Relaxed structures from a DFT study of interstitial O near the interface of Al2SiO5 on GaN(0001)

They can include metastable forms and reference structures, such as a clean host or a free molecule. Learned potentials proposed many of the starting structures, and made any amorphous part.

A periodic cell (Al30Ga75H4N75O77Si15, charge +2), relaxed in r2SCAN:
276
Lattice="11.4785 0 0 -0.4415 11.47 0 0.5053 -0.5656 23.5528" pbc="T T T"
N 2.666 3.964 0.043
N 10.286 7.818 0.04
N 7.21 8.584 0.006
N 3.57 0.902 0.057
N 0.453 1.638 0.055
N 8.054 5.536 0.073
N 4.084 9.275 0.129
N 1.002 10.11 0.062
N 9.37 10.847 0.071
Ga 8.449 0.705 0.503
Ga 5.37 1.475 0.512
Ga 7.555 3.715 0.545
Ga 4.486 4.478 0.549
Ga 10.667 2.991 0.617
Ga 1.375 5.28 0.577
Ga 9.861 5.976 0.588
Ga 6.682 6.81 0.599
Ga 0.594 8.301 0.649
Ga 5.873 9.824 0.6
Ga 2.219 2.194 0.68
Ga 8.923 9.052 0.697
Ga 2.767 10.57 0.695
Ga -0.347 11.359 0.724
O 3.208 8.027 1.635
N 8.469 0.691 2.48
N 5.387 1.455 2.491
N 7.589 3.744 2.51
N 4.499 4.515 2.524
N 1.433 5.338 2.546
N 9.824 6.042 2.55
N 2.276 2.227 2.605
N 10.687 2.989 2.569
N 6.72 6.82 2.558
N 0.545 8.341 2.592
N 8.927 9.101 2.617
N 5.841 9.894 2.563
N 2.747 10.664 2.633
N -0.35 11.379 2.639
N 3.674 7.694 2.849
Ga 6.727 0.226 3.195
Ga 3.625 0.989 3.233
Ga 8.91 2.478 3.174
Ga 5.83 3.238 3.169
Ga 2.74 4.023 3.197
Ga 11.13 4.766 3.208
Ga 8.052 5.524 3.177
Ga 5.008 6.241 3.207
Ga 10.242 7.822 3.233
Ga 7.153 8.595 3.231
Ga 9.344 10.897 3.232
Ga 0.517 1.711 3.252
Ga 0.986 10.127 3.279
Ga 1.723 7.045 3.351
Ga 4.118 9.556 3.387
N 6.722 0.203 5.147
N 8.925 2.48 5.125
N 5.828 3.254 5.121
N 2.74 4.016 5.149
N 8.047 5.542 5.131
N 4.945 6.313 5.141
N 3.626 0.963 5.18
N 0.535 1.711 5.193
N 11.149 4.777 5.15
N 1.864 7.081 5.239
N 10.269 7.842 5.176
N 7.154 8.609 5.172
N 0.987 10.137 5.214
N 9.362 10.899 5.172
N 4.084 9.414 5.275
Ga 8.491 0.71 5.808
Ga 5.393 1.48 5.801
Ga 2.301 2.237 5.83
Ga 10.685 2.993 5.796
Ga 7.598 3.753 5.772
Ga 4.506 4.525 5.794
Ga 1.426 5.267 5.835
Ga 9.817 6.049 5.787
Ga 6.716 6.813 5.793
Ga 3.655 7.595 5.843
Ga 8.928 9.111 5.816
Ga 11.564 -0.069 5.851
Ga 0.534 8.374 5.878
Ga 5.865 9.9 5.863
Ga 2.733 10.669 5.894
N 5.386 1.478 7.739
N 10.698 2.992 7.74
N 7.604 3.746 7.72
N 4.503 4.527 7.736
N 9.834 6.051 7.724
N 6.708 6.809 7.731
N 11.567 -0.081 7.808
N 8.502 0.701 7.751
N 2.303 2.224 7.789
N 1.436 5.289 7.763
N 3.649 7.58 7.769
N 0.568 8.374 7.811
N 8.937 9.103 7.76
N 5.84 9.884 7.792
N 2.742 10.639 7.832
Ga 8.056 5.543 8.325
Ga 6.725 0.219 8.373
Ga 3.644 0.951 8.435
Ga 0.523 1.713 8.412
Ga 8.939 2.488 8.386
Ga 5.828 3.265 8.377
Ga 2.755 4.018 8.416
Ga 11.149 4.77 8.378
Ga 4.95 6.294 8.425
Ga 1.892 7.072 8.419
Ga 10.274 7.831 8.392
Ga 7.167 8.585 8.392
Ga 9.35 10.879 8.443
Ga 4.071 9.347 8.462
Ga 0.985 10.158 8.511
N 8.079 5.555 10.246
N 6.717 0.236 10.289
N 8.953 2.497 10.343
N 5.821 3.277 10.318
N 11.169 4.762 10.321
N 1.904 7.064 10.344
N 10.314 7.818 10.325
N 7.154 8.57 10.32
N 3.646 0.937 10.391
N 0.508 1.701 10.371
N 2.744 4.016 10.376
N 4.945 6.273 10.373
N 4.068 9.312 10.411
N 9.315 10.86 10.416
N 0.984 10.182 10.512
Ga 5.412 1.478 10.949
Ga 2.291 2.216 10.903
Ga 7.604 3.802 10.866
Ga 9.834 6.045 10.875
Ga 6.725 6.783 10.912
Ga 5.852 9.888 10.902
Ga 8.449 0.719 10.973
Ga 10.702 3.012 10.992
Ga 4.508 4.52 11.05
Ga 1.434 5.309 10.972
Ga 0.59 8.332 10.969
Ga 8.916 9.024 11.029
Ga 11.49 -0.056 11.064
Ga 3.647 7.531 11.138
Ga 2.82 10.619 11.132
H 9.033 8.654 12.506
O 6.032 10.305 12.615
O 7.583 3.827 12.714
O 9.794 5.666 12.715
O 6.842 6.402 12.694
O 8.367 1.074 12.838
O 5.475 1.815 12.81
O 2.258 2.068 12.766
O 1.008 8.209 12.772
O 11.103 0.367 12.912
O 11.118 3.154 12.894
O 4.174 4.172 12.907
O 1.182 5.469 12.866
O 3.588 7.077 12.917
O 3.325 10.599 12.902
Al 7.136 2.252 13.413
Al 0.628 1.771 13.525
Al 11.147 4.829 13.496
Al 8.196 5.423 13.522
Al 3.89 2.254 13.592
Al 2.157 6.662 13.795
Al 9.527 0.175 13.89
O 8.165 10.086 14.036
Si 6.479 10.068 14.101
Si 0.588 8.846 14.2
Al 6.368 7.054 14.297
Si 4.293 4.783 14.437
Si 2.887 10.861 14.41
O 10.527 8.899 14.482
O 1.37 10.231 14.469
O 8.148 7.032 14.621
O 5.964 8.656 14.673
O 3.497 0.966 14.755
Al 8.868 8.623 14.846
O 8.742 4.477 14.91
O 5.557 5.625 14.868
O 6.501 -0.269 15.138
O 7.185 2.381 15.085
O 4.156 3.262 15.113
O 2.926 5.466 15.084
O 1.178 7.553 15.094
O 0.81 1.704 15.191
O 11.183 5.247 15.268
O 9.751 0.743 15.472
O 3.58 10.297 15.846
Si 9.762 4.757 16.05
Al 0.089 6.76 16.411
O 8.681 9.166 16.447
Al 1.093 0.902 16.629
Al 3.752 2.266 16.616
Si 6.732 2.414 16.569
Al 5.202 11.049 16.618
O 5.385 1.467 16.828
O 10.065 3.398 16.943
Al 2.691 4.926 16.905
O 0.763 10.634 16.91
Al 9.516 1.339 17.014
O 1.612 3.507 17.005
O 9.71 6.123 16.972
O 6.602 3.856 17.227
O 2.73 0.994 17.336
O 1.451 6.148 17.379
O 11.192 8.154 17.406
Al 2.672 10.657 17.393
O 7.814 1.585 17.541
O 3.902 6.6 17.616
O 3.957 3.792 17.67
O 6.725 6.79 17.676
O 6.555 10.097 17.715
Al 11.634 3.257 17.828
Si 8.169 9.671 17.831
O 11.28 1.396 17.935
Si 0.411 9.441 17.966
O 9.37 -0.315 18.249
Al 8.438 6.742 18.201
O 2.054 9.065 18.152
O 4.239 10.79 18.207
Al 2.407 7.317 18.315
Si 5.321 6.841 18.417
Al 5.491 3.979 18.55
O 8.416 8.43 18.862
O 4.963 8.269 19.225
Al 5.503 10.104 19.177
O 11.268 10.171 19.236
Al 10.751 0.11 19.266
O 11.274 4.076 19.34
O 8.781 5.323 19.278
Al 7.513 1.668 19.37
O 9.106 2.535 19.517
O 5.372 5.531 19.471
O 6.149 2.726 19.616
Si 9.659 4.091 19.73
O 7.056 0.005 19.937
O 2.112 7.014 19.949
O 10.664 0.861 20.916
Al 4.604 8.3 21.036
O 2.282 4.661 21.15
O 5.364 9.925 21.075
O 1.798 -0.405 21.322
O 7.609 1.836 21.348
O 1.383 2.507 21.28
O 9.405 7.29 21.288
O 6.347 7.419 21.254
O 8.038 9.838 21.349
O 4.583 2.596 21.413
O 10.004 3.821 21.359
Al 0.397 4.161 21.43
O 6.76 4.377 21.417
Al 5.729 5.76 21.362
O 0.325 6.026 21.377
Si 2.223 6.28 21.358
O 4.022 6.595 21.433
O 3.001 8.992 21.427
Al 9.389 2.099 21.532
Si 6.221 2.855 21.492
O 0.295 8.613 21.454
Si 6.738 10.764 21.485
Al 7.921 8.11 21.643
Al 3.006 3.173 21.743
Al 0.821 0.933 21.754
Si 10.889 7.309 21.841
Si 1.572 9.562 21.838
H 4.014 0.304 22.59
H 8.532 4.963 22.606
H 9.877 10.221 22.604
N 2.214 6.475 23.2
N 7.143 -0.39 23.267
N 9.437 1.904 23.427
N 6.299 2.659 23.405
N 11.668 4.149 23.445
N 5.515 5.635 23.42
Ga 4.094 6.826 23.41

A periodic cell (Al30Ga75H4N75O77Si15), relaxed in r2SCAN:
276
Lattice="11.4785 0 0 -0.4415 11.47 0 0.5053 -0.5656 23.5528" pbc="T T T"
N 3.575 0.963 0.018
N 4.927 6.32 0.004
N 10.254 7.847 0.048
N 7.218 8.603 0.039
N 0.986 10.144 0.022
N 0.462 1.674 0.062
N 2.69 3.995 0.094
N 8.05 5.554 0.084
N 9.374 10.871 0.074
Ga 3.576 7.628 0.388
Ga 8.454 0.726 0.492
Ga 5.38 1.502 0.487
Ga 5.83 9.84 0.535
Ga 10.678 3.012 0.646
Ga 7.562 3.73 0.557
Ga 4.502 4.539 0.618
Ga 1.397 5.316 0.627
Ga 9.86 6.006 0.601
Ga 6.668 6.83 0.627
Ga 2.806 10.592 0.564
Ga 2.234 2.221 0.693
Ga 0.554 8.345 0.65
Ga 8.915 9.081 0.719
Ga -0.337 11.386 0.713
N 3.264 7.98 2.295
N 8.472 0.673 2.477
N 5.41 1.373 2.467
N 7.616 3.71 2.527
N 5.844 9.859 2.513
N 2.719 10.687 2.531
N 2.283 2.223 2.617
N 10.682 2.964 2.592
N 4.582 4.326 2.576
N 1.366 5.281 2.574
N 9.828 6.029 2.563
N 6.773 6.779 2.589
N 0.441 8.366 2.579
N 8.9 9.1 2.637
N -0.358 11.386 2.631
O 3.636 6.614 2.71
Ga 6.733 0.147 3.166
Ga 3.631 0.959 3.189
Ga 0.531 1.701 3.247
Ga 8.923 2.438 3.179
Ga 5.884 3.102 3.182
Ga 2.759 4.033 3.19
Ga 11.123 4.743 3.215
Ga 8.096 5.486 3.191
Ga 1.735 7.074 3.228
Ga 10.209 7.818 3.237
Ga 7.132 8.576 3.218
Ga 4.064 9.457 3.179
Ga 0.988 10.117 3.22
Ga 9.348 10.886 3.222
Ga 5.214 5.992 3.315
N 6.732 0.152 5.133
N 8.937 2.441 5.139
N 5.859 3.187 5.144
N 4.082 9.334 5.13
N 3.639 0.92 5.155
N 0.547 1.685 5.196
N 2.759 3.987 5.157
N 11.151 4.744 5.165
N 8.069 5.498 5.153
N 5.017 6.232 5.211
N 1.867 7.062 5.162
N 10.264 7.814 5.187
N 7.163 8.57 5.171
N 0.993 10.112 5.176
N 9.373 10.874 5.172
Ga 11.581 -0.1 5.828
Ga 8.492 0.67 5.8
Ga 5.403 1.419 5.79
Ga 2.319 2.202 5.808
Ga 10.698 2.963 5.794
Ga 7.616 3.711 5.783
Ga 4.527 4.455 5.81
Ga 1.442 5.263 5.789
Ga 9.835 6.02 5.79
Ga 6.758 6.782 5.821
Ga 3.662 7.532 5.755
Ga 0.556 8.338 5.827
Ga 8.93 9.09 5.805
Ga 5.838 9.843 5.798
Ga 2.757 10.605 5.815
N 5.39 1.44 7.736
N 10.705 2.964 7.745
N 7.612 3.717 7.735
N 1.446 5.263 7.74
N 9.843 6.024 7.732
N 3.657 7.543 7.716
N 5.835 9.85 7.749
N 11.574 -0.109 7.796
N 8.505 0.671 7.75
N 2.313 2.189 7.782
N 4.513 4.483 7.751
N 6.728 6.784 7.756
N 0.575 8.345 7.781
N 8.938 9.082 7.759
N 2.755 10.598 7.781
Ga 8.069 5.514 8.331
Ga 6.725 0.177 8.352
Ga 3.647 0.905 8.413
Ga 0.532 1.682 8.397
Ga 8.947 2.457 8.383
Ga 5.835 3.223 8.378
Ga 2.757 3.989 8.4
Ga 11.165 4.746 8.364
Ga 4.953 6.264 8.4
Ga 1.903 7.045 8.383
Ga 10.283 7.811 8.371
Ga 7.167 8.57 8.381
Ga 4.075 9.305 8.419
Ga 9.358 10.854 8.434
Ga 0.997 10.125 8.472
N 6.718 0.213 10.274
N 8.956 2.476 10.343
N 5.823 3.249 10.322
N 11.176 4.744 10.315
N 8.083 5.534 10.253
N 1.906 7.042 10.32
N 10.314 7.802 10.309
N 7.151 8.559 10.317
N 3.644 0.9 10.384
N 0.509 1.68 10.362
N 2.747 3.993 10.368
N 4.944 6.247 10.36
N 4.075 9.284 10.374
N 9.315 10.844 10.415
N 0.984 10.159 10.489
Ga 5.408 1.45 10.945
Ga 2.293 2.192 10.888
Ga 7.606 3.78 10.863
Ga 9.84 6.029 10.864
Ga 6.722 6.766 10.896
Ga 0.591 8.309 10.945
Ga 5.847 9.87 10.9
Ga 8.444 0.701 10.971
Ga 10.706 2.995 10.982
Ga 4.507 4.496 11.048
Ga 1.441 5.29 10.965
Ga 8.918 9.006 11.02
Ga 11.493 -0.075 11.056
Ga 3.647 7.511 11.115
Ga 2.821 10.576 11.114
H 9.027 8.635 12.498
O 6.004 10.346 12.607
O 2.235 2.09 12.749
O 7.574 3.827 12.709
O 9.795 5.671 12.711
O 6.835 6.401 12.684
O 8.346 1.084 12.838
O 5.454 1.811 12.803
O 0.966 8.173 12.757
O 11.089 0.371 12.909
O 11.102 3.155 12.888
O 4.164 4.16 12.919
O 1.189 5.45 12.866
O 3.574 7.072 12.895
O 3.307 10.419 12.881
Al 7.109 2.259 13.415
Al 0.618 1.777 13.517
Al 11.143 4.83 13.494
Al 8.189 5.428 13.511
Al 3.866 2.241 13.605
Al 2.152 6.661 13.79
Al 9.506 0.187 13.891
O 8.14 10.097 14.006
Si 6.452 10.084 14.095
Si 0.552 8.822 14.182
Al 6.349 7.046 14.288
O 1.329 10.211 14.434
Si 2.871 10.792 14.372
Si 4.276 4.767 14.451
O 10.493 8.885 14.471
O 3.461 0.889 14.637
O 8.126 7.038 14.62
O 5.944 8.656 14.63
Al 8.834 8.636 14.843
O 8.746 4.482 14.889
O 5.556 5.603 14.855
O 6.476 -0.265 15.148
O 7.102 2.418 15.083
O 4.08 3.253 15.139
O 2.946 5.517 15.101
O 1.158 7.547 15.083
O 0.788 1.741 15.19
O 11.189 5.253 15.267
O 9.723 0.769 15.468
O 3.552 10.279 15.836
Si 9.759 4.766 16.036
Al 0.089 6.767 16.43
O 8.626 9.247 16.411
Al 5.608 -0.353 16.634
Al 1.061 0.847 16.579
Si 6.669 2.461 16.579
O 5.302 1.54 16.838
Al 3.626 2.418 16.757
O 10.104 3.383 16.867
O 0.754 10.599 16.868
Al 9.486 1.379 17.016
O 1.764 3.525 16.977
Al 2.771 5.059 16.964
O 9.692 6.127 16.958
O 6.602 3.915 17.224
O 2.69 0.994 17.3
O 1.454 6.194 17.413
O 11.154 8.167 17.394
Al 2.653 10.653 17.383
O 7.768 1.626 17.526
Al 11.71 3.259 17.719
O 4.003 3.91 17.746
O 3.884 6.64 17.682
O 6.7 6.807 17.739
O 6.534 10.149 17.744
Si 8.148 9.72 17.823
O 11.31 1.408 17.89
Si 0.383 9.444 17.963
O 9.37 -0.263 18.219
Al 8.425 6.753 18.228
O 2.019 9.077 18.182
O 4.211 10.828 18.199
Al 2.399 7.346 18.431
Si 5.306 6.921 18.523
Al 5.553 4.106 18.597
O 8.441 8.465 18.817
O 11.311 4.119 19.179
Al 5.448 10.093 19.195
O 11.234 10.208 19.204
Al 10.744 0.165 19.256
O 8.811 5.321 19.266
O 4.949 8.33 19.284
Al 7.533 1.759 19.386
O 9.159 2.557 19.432
O 6.185 2.84 19.639
O 5.358 5.609 19.551
Si 9.746 4.102 19.662
O 7.131 0.103 19.953
O 2.048 6.971 20.029
O 10.666 0.915 20.906
O 5.346 10.068 21.039
O 1.711 -0.361 21.29
O 7.655 2.01 21.342
O 1.407 2.575 21.31
O 10.097 3.825 21.292
O 2.318 4.731 21.283
O 9.367 7.296 21.283
O 6.335 7.509 21.327
O 2.902 9.075 21.304
O 8.032 9.849 21.338
O 4.596 2.613 21.418
O 0.264 6.027 21.445
Al 4.588 8.479 21.449
O 0.212 8.649 21.442
Al 9.422 2.152 21.547
Si 6.223 2.951 21.526
O 6.661 4.501 21.513
Al 5.638 5.897 21.509
Si 2.378 6.359 21.473
O 4.021 6.709 21.502
Si 6.76 10.816 21.462
Al 0.446 4.234 21.552
Al 7.913 8.134 21.69
Al 0.816 1.003 21.762
Al 3.041 3.22 21.799
Si 10.852 7.316 21.845
Si 1.499 9.601 21.795
H 4.035 0.412 22.55
H 8.515 4.995 22.616
H 9.886 10.223 22.608
N 7.179 -0.326 23.236
N 2.261 6.539 23.324
N 9.459 1.936 23.435
N 6.302 2.708 23.423
N 4.626 8.822 23.398
N 11.676 4.175 23.498

A periodic cell (Al30Ga75H4N75O77Si15, charge +1, net moment 1 μB), relaxed in r2SCAN:
276
Lattice="11.4785 0 0 -0.4415 11.47 0 0.5053 -0.5656 23.5528" pbc="T T T"
N 1.035 10.133 0.031
N 3.597 0.899 0.102
N 0.464 1.671 0.056
N 2.69 3.887 0.063
N 8.262 5.484 0.067
N 10.313 7.842 0.07
N 9.434 10.904 0.062
Ga 3.49 7.61 0.282
Ga 8.484 0.719 0.511
Ga 5.393 1.445 0.541
Ga 7.559 3.721 0.51
Ga 10.655 2.983 0.616
Ga 1.471 5.241 0.631
Ga 10.009 5.977 0.637
N 4.683 6.214 0.598
Ga 7.112 6.909 0.623
Ga 5.906 9.813 0.561
Ga 2.84 10.565 0.607
Ga 2.225 2.158 0.691
Ga 4.396 4.321 0.729
Ga 0.572 8.364 0.685
Ga 9.007 9.138 0.697
Ga -0.294 11.394 0.704
N 8.491 0.672 2.491
N 5.421 1.409 2.517
N 7.604 3.729 2.506
N 6.828 6.816 2.535
N 5.866 9.838 2.529
N 2.289 2.171 2.631
N 10.692 2.97 2.578
N 1.475 5.284 2.589
N 9.877 6.03 2.585
O 3.575 7.617 2.63
N 0.586 8.333 2.609
N 8.98 9.102 2.621
N 2.775 10.594 2.571
N -0.323 11.366 2.629
N 4.497 4.401 2.656
Ga 5.012 6.249 2.954
Ga 6.743 0.16 3.185
Ga 3.652 0.919 3.213
Ga 8.918 2.461 3.178
Ga 5.871 3.182 3.211
Ga 11.171 4.741 3.225
Ga 8.093 5.492 3.19
Ga 10.285 7.813 3.245
Ga 7.202 8.588 3.22
Ga 4.114 9.394 3.229
Ga 9.377 10.893 3.233
Ga 0.527 1.689 3.255
Ga 2.738 3.952 3.266
Ga 1.839 7.037 3.277
Ga 1.018 10.117 3.26
N 4.963 6.29 5.021
N 6.733 0.165 5.142
N 8.935 2.454 5.137
N 8.062 5.511 5.141
N 3.64 0.919 5.172
N 0.542 1.686 5.202
N 5.855 3.211 5.157
N 2.741 3.974 5.201
N 11.156 4.747 5.17
N 1.878 7.05 5.194
N 10.278 7.821 5.187
N 7.175 8.584 5.16
N 4.087 9.343 5.16
N 0.998 10.114 5.201
N 9.375 10.88 5.178
Ga 4.529 4.521 5.744
Ga 6.704 6.784 5.744
Ga 11.578 -0.094 5.842
Ga 8.493 0.682 5.804
Ga 5.404 1.438 5.797
Ga 2.314 2.19 5.835
Ga 10.694 2.966 5.804
Ga 7.615 3.726 5.786
Ga 1.435 5.258 5.828
Ga 9.826 6.027 5.787
Ga 3.674 7.538 5.773
Ga 0.562 8.336 5.844
Ga 8.936 9.091 5.812
Ga 5.853 9.854 5.807
Ga 2.763 10.611 5.84
N 5.388 1.449 7.743
N 7.607 3.728 7.736
N 4.505 4.51 7.714
N 9.828 6.031 7.729
N 6.699 6.791 7.708
N 3.648 7.548 7.726
N 11.563 -0.099 7.802
N 8.495 0.684 7.753
N 2.304 2.191 7.799
N 10.697 2.969 7.756
N 1.433 5.269 7.767
N 0.562 8.345 7.789
N 8.928 9.088 7.761
N 5.835 9.861 7.753
N 2.748 10.603 7.798
Ga 8.045 5.532 8.316
Ga 6.721 0.185 8.368
Ga 3.645 0.914 8.415
Ga 0.523 1.689 8.414
Ga 8.935 2.467 8.393
Ga 5.821 3.245 8.36
Ga 2.756 3.995 8.397
Ga 11.146 4.754 8.375
Ga 4.945 6.273 8.403
Ga 1.893 7.055 8.398
Ga 10.266 7.815 8.377
Ga 7.154 8.569 8.379
Ga 4.079 9.31 8.417
Ga 9.344 10.865 8.432
Ga 0.978 10.127 8.467
N 8.058 5.548 10.246
N 6.711 0.215 10.298
N 5.806 3.261 10.311
N 11.154 4.755 10.326
N 1.883 7.058 10.335
N 10.282 7.809 10.315
N 7.136 8.566 10.328
N 3.641 0.907 10.384
N 0.501 1.685 10.385
N 8.94 2.488 10.359
N 2.727 3.99 10.374
N 4.924 6.256 10.366
N 4.072 9.289 10.364
N 9.296 10.864 10.402
N 0.949 10.158 10.473
Ga 5.406 1.464 10.942
Ga 2.29 2.186 10.907
Ga 7.586 3.795 10.866
Ga 9.813 6.037 10.87
Ga 6.702 6.775 10.907
Ga 5.833 9.878 10.935
Ga 8.437 0.714 10.989
Ga 10.693 3.004 10.987
Ga 4.488 4.5 11.04
Ga 1.424 5.299 10.966
Ga 0.555 8.316 10.951
Ga 8.902 9.028 11.024
Ga 2.786 10.574 11.036
Ga 11.466 -0.074 11.055
Ga 3.628 7.527 11.116
H 9.051 8.799 12.525
O 7.564 3.838 12.717
O 9.771 5.685 12.722
O 6.809 6.408 12.699
O 5.921 10.326 12.665
O 5.465 1.83 12.805
O 2.258 1.963 12.784
O 0.829 8.171 12.787
O 3.142 10.327 12.811
O 11.03 0.365 12.911
O 8.324 1.068 12.874
O 11.116 3.159 12.894
O 4.117 4.145 12.9
O 1.164 5.473 12.864
O 3.519 7.109 12.9
Al 7.113 2.278 13.435
Al 0.588 1.751 13.503
Al 11.127 4.84 13.495
Al 8.17 5.448 13.529
Al 3.877 2.204 13.613
Al 2.083 6.723 13.783
Al 9.466 0.151 13.929
O 8.05 10.087 14.129
Si 0.407 8.84 14.202
Si 6.362 10.059 14.16
Al 6.283 7.019 14.304
O 1.107 10.307 14.345
Si 2.697 10.712 14.272
Si 4.183 4.764 14.421
O 3.738 0.732 14.644
O 10.372 8.854 14.599
O 8.052 7.025 14.674
O 5.865 8.621 14.672
O 8.736 4.478 14.888
O 5.482 5.564 14.851
Al 8.709 8.628 15.009
O 7.075 2.394 15.12
O 3.927 3.251 15.116
O 2.881 5.553 15.082
O 1.105 7.611 15.108
O 6.37 -0.302 15.226
O 0.867 1.7 15.161
O 11.189 5.255 15.272
O 9.771 0.719 15.511
O 3.275 10.117 15.717
Si 9.759 4.743 16.033
Al 4.988 0.028 16.154
Al 0.968 0.771 16.549
Al 11.542 6.774 16.454
Si 6.635 2.486 16.614
O 8.463 9.192 16.591
O 5.168 1.718 16.808
Al 3.431 2.535 16.796
O 10.101 3.353 16.833
O 1.771 3.531 16.95
Al 2.753 5.129 16.927
O 0.663 10.528 16.89
O 9.693 6.1 16.966
Al 9.435 1.263 17.076
O 2.659 0.934 17.174
O 6.607 3.933 17.292
Al 2.528 10.543 17.326
O 1.463 6.238 17.427
O 11.097 8.129 17.468
O 7.717 1.631 17.585
O 3.916 6.647 17.613
Al 11.695 3.242 17.675
O 6.758 6.942 17.742
O 3.942 3.99 17.764
O 11.344 1.412 17.896
O 4.191 10.796 17.9
Si 0.319 9.403 18.039
Si 8.233 9.672 18.077
O 1.972 9.056 18.23
O 9.479 -0.258 18.253
Al 8.491 6.753 18.255
Si 5.33 6.963 18.446
Al 2.457 7.354 18.447
O 6.766 10.199 18.392
Al 5.479 4.095 18.604
O 8.66 8.376 18.982
Al 5.238 10.002 19.048
O 11.337 4.188 19.08
Al 10.808 0.209 19.319
O 8.82 5.334 19.324
O 4.774 8.298 19.254
O 11.239 10.203 19.28
Al 7.537 1.991 19.405
O 9.192 2.619 19.438
O 5.444 5.661 19.491
O 5.987 2.757 19.629
Si 9.828 4.151 19.685
O 2.184 6.973 20.053
O 7.8 0.733 20.686
O 10.718 0.997 20.913
O 5.494 10.246 20.874
O 6.348 7.57 21.192
O 1.692 -0.361 21.305
O 1.557 2.572 21.278
O 10.241 3.812 21.273
O 2.396 4.712 21.337
Al 5.542 5.934 21.334
O 9.449 7.218 21.331
O 3.013 9.219 21.299
O 8.116 9.838 21.316
O 7.608 3.056 21.386
O 0.328 8.6 21.445
Al 4.666 8.579 21.449
O 4.571 1.903 21.516
Al 9.273 2.174 21.465
O 5.028 4.231 21.535
O 0.412 6.021 21.483
Si 2.336 6.33 21.51
Si 6.915 10.866 21.516
Si 5.951 2.849 21.587
Al 0.575 4.158 21.59
Al 7.982 8.125 21.577
Al 0.862 1.055 21.747
Al 3.313 3.204 21.728
O 4.017 6.796 21.68
Si 1.563 9.627 21.8
Si 10.938 7.294 21.871
H 4.108 0.447 22.632
H 8.776 4.94 22.599
H 9.928 10.275 22.594
N 6.142 5.84 23.164
N 7.21 -0.383 23.295
N 9.412 1.909 23.382
N 2.219 6.516 23.392
N 6.26 2.671 23.474
N 11.76 4.129 23.519
N 7.843 8.114 23.521
N 4.675 8.777 23.459
